First-principles data

* cubic GdRu2 (space group Fd-3m, no. 227), lattice fixed to that of GdFe2: GGA-PBEsol mean distance to the nearest neighbour 2.664 Å, mean distance from the Ru site to its 6 nearest neighbours 2.519 Å